Computed values

crystal	symmetry	functional	result
rhombohedral CaHfSb<sub>2</sub>	R-3m	DFT (PBEsol)	compression modulus 61 GPa
orthorhombic WRh<sub>5</sub>	Cmmm	revTPSS	crystal density 13.99 g/cm3; density of states at the Fermi level 0.74 per eV per atom
tetragonal NiGaAlO<sub>4</sub>	P4<sub>1</sub>22	r2SCAN meta-GGA	atomic volume 9.6 Å3/atom
orthorhombic Si<sub>2</sub>Se	Cmcm	r2SCAN+D4	exfoliation energy per unit area 15.11 meV/Å^2